Simulation summary

In3Al3PAs5 (space group P3m1), +3% biaxial strain in (0001), no Poisson relaxation / DFT-LDA (remark: doubtful: the gap is so narrow that the bands may be inverted) / CBM effective mass: 0.03 m_e
WSeTe, freestanding sheet, ε_biax = +1% in plane / WC / CBM effective mass: 0.36 m_e
ordered Sn0.5Ge0.5Se0.25Te0.75 (space group Cm), under uniaxial strain of -1.6% in the [001] direction / GGA-PBE / CBM effective mass: 0.28 m_e
ordered In0.6Ga0.4P (space group I-4m2), under uniaxial strain of -1.2% in the [100] direction / DFT-LDA / CBM effective mass: 0.08 m_e
ZrBr4 (zirconium tetrabromide) (space group P2/c), under biaxial strain of +3% in the (001) plane / optB86b-vdW (remark: doubtful: the k-points may have missed a band edge, or a crossing of bands) / CBM effective mass: 3.19 m_e
BeZnO2 (space group I-42d) / GGA-PBEsol / CBM effective mass: 0.36 m_e
wurtzite lithium iodide, under biaxial strain of -1.5% in the (0001) plane / GGA-PBE / CBM effective mass: 0.34 m_e
ilmenite-type calcium stannate, at p = 6 GPa / GGA-PBEsol / CBM effective mass: 0.38 m_e
CaSrTi2O6 (space group Amm2) / GGA-PBEsol / CBM effective mass: 0.63 m_e
ordered Hf0.5Zr0.5O2 (space group Pmmn), +2% biaxial strain in (001), no Poisson relaxation / GLLB-SC / CBM effective mass: 1.14 m_e
ordered ZnSnP1.5As0.5 (space group C2), under biaxial strain of +1% in the (010) plane / PBEsol+U / CBM effective mass: 0.06 m_e
AlLuO3 (space group P3m1) / DFT-LDA / CBM effective mass: 0.36 m_e
ordered PbHf0.5Ti0.5O3 (space group P4/mmm) / GGA-PBE / CBM effective mass: 0.28 m_e
B2TaNbO8 (space group I-4m2), -1% uniaxial strain along [110] / GGA-PBEsol (remark: doubtful: the result may have an error that comes from the set-up or the analysis) / CBM effective mass: 3.07 m_e
Sr2MgGe2O7 melilite / rSCAN / CBM effective mass: 0.42 m_e
MoO3 (molybdenum trioxide), freestanding sheet, ε_biax = +1.5% in plane / GGA-PBE / CBM effective mass: 0.82 m_e
SnSi2O6 (space group C2), on the lattice of TiSi2O6 / GGA-PBEsol (remark: doubtful) / CBM effective mass: 0.59 m_e
SnSeS (space group P1), under biaxial strain of -0.5% in the (001) plane / DFT-LDA (remark: doubtful) / CBM effective mass: 0.29 m_e
LiTaN2 (space group R-3m) / mBJ / CBM effective mass: 0.81 m_e
ordered TiSn0.5Ge0.5O4 (space group Cmm2) / TPSS / CBM effective mass: 1.45 m_e
BaTiS2H2 (space group Pmm2), in the BaTiSe2H2 lattice / GGA-PBE / CBM effective mass: 0.98 m_e
CaCO3 (calcium carbonate) (space group Pnma), under biaxial strain of -1.6% in the (001) plane / r2SCAN+D3(BJ) / CBM effective mass: 1.26 m_e
MgZn5O6 (space group Cm), +1.6% biaxial strain in the (001) plane, other dimensions held / DFT-LDA / CBM effective mass: 0.17 m_e
Sr2AlSbO6 (space group Fm-3m), +2.25% uniaxial strain along [110] / LAK / CBM effective mass: 0.32 m_e